Simulation summary

compound	space group	system	theory	remark	result
Cs3KAg2Sb2	Pm	neutral missing antimony atom (9-fold site), 32-site supercell	HSE	-	calculated max. energy gap near EF 0.729 eV; calculated ε(lowest unoccupied) − ε(highest occupied) 0.217 eV; total magnetic moment per cell 1 μ_B; max. atomic spin moment ms 0.062 μ_B
VNi5As	P4/mmm	-	LDA	-	magnetic moment per atom 0.05 Bohr magnetons per atom
Y3Al2	P4/mbm	neutral Al-on-Y antisite (6-fold site), 30-atom cell, Y-rich	GGA-PBEsol	-	formation energy E_f 2.08 eV
Y3Ni2Si2(100)	Immm	4.0 Å slab	MACE-MPA-0 (machine-learned potential)	-	γ_surf 1.39 J/m^2
La2NTe	P4/nmm	-	GGA-PBEsol	-	mean density of states in a window of roughly ±0.2 eV centred on EF 0.456 states/eV per atom
HHgOF	P2_12_12_1	oxygen-site nitrogen, 1 of 8 replaced	MACE-MPA-0+D3(BJ) (machine-learned potential)	-	energy of substitution 3.21 eV
wolframite-type magnesium molybdate	-	molybdenum-site antimony, 1 of 4 replaced	r²SCAN	-	lattice parameter a 4.675 Å; cell length b 5.689 Å; cell length c 4.961 Å; mean distance between the dopant and its 4 nearest neighbours 1.960 Å; atomic volume change ΔΩ/Ω0 1.248 %
Ca5Au4Ge	P4/mmm	-	HISS	-	calculated bandgap energy 0.00 eV
tetragonal barium tungstate	-	tungsten-site cerium, 1 of 4 replaced	GGA-PBEsol	-	total magnetic moment per cell 2 μ_B; max. atomic spin moment ms 0.397 μ_B
NiCu2Al2	R3m	neutral copper on the aluminum site (next to 6 Al and 6 Cu), 35-site supercell	r²SCAN	-	mean density of states in a window of roughly ±0.4 eV centred on EF 0.453 states/eV per atom
FrCuAs(010)	C2/m	6.2 Å slab	r²SCAN	-	γ_surf 0.46 J/m^2
La2NiGa6	Fm-3m	(110) surface, 12.5 Å film	r²SCAN	-	mean density of states in a window of roughly ±0.2 eV centred on EF 0.482 states/eV per atom
FeCoAs	P-62m	-	GGA-PBEsol	-	mean density of states in a window of roughly ±0.4 eV centred on EF 0.818 states/eV per atom; electron spin polarization in an energy window around EF -59.81 %; max. atomic spin moment ms 1.986 μ_B
Cs2TiBr5I(100)	I4mm	3.8 Å slab	GGA-PBEsol	-	ionization energy 6.04 eV
AlGaGe2S6	P312	-	rev-vdW-DF2	-	absorption edge at α = 10 μm⁻¹ 2.080 eV; 589 nm reflectivity 34.86 %; refractive index at a wavelength of 589 nm 3.807; k at 589 nm 0.520; refractive index at a wavelength of 193 nm 2.381; k at 193 nm 1.913
Pb2PdCl6	P2_1/c	-	CAM-B3LYP	-	calculated max. energy gap near EF 5.973 eV; calculated ε(lowest unoccupied) − ε(highest occupied) 5.973 eV
Ga2NP	P1	-	optB88-vdW	-	calculated bandgap energy 0.20 eV
InAl3As3Sb	Cm	-	GGA-PBEsol	-	CBM effective mass 0.07 m₀
Sc2CoAs	Amm2	(110) surface, 7.8 Å film	HSE	-	electron affinity χ 3.57 eV
Sc3Pd2	P4/mmm	-	GGA-PBEsol	-	bulk modulus 95 GPa
Pd2Ge3	Pnma	(100) surface, 8.4 Å film	r²SCAN	doubtful	mean density of states in a window of roughly ±0.2 eV centred on EF 0.652 states/eV per atom
Cd3ZnSe3Te	R3m	neutral selenium on the tellurium site, 32-site supercell	AK13	-	calculated max. energy gap near EF 1.923 eV; calculated ε(lowest unoccupied) − ε(highest occupied) 1.923 eV
Pt2Pd4B	Fddd	neutral missing boron atom, 28-site supercell, all Δμ = 0 relative to the elemental phases	PET-OMat-S (machine-learned potential)	-	formation energy E_f 1.51 eV
BaMg2AuAg	I4mm	(100) surface, 6.7 Å film	LDA	-	mean density of states in a window of roughly ±0.2 eV centred on EF 0.483 states/eV per atom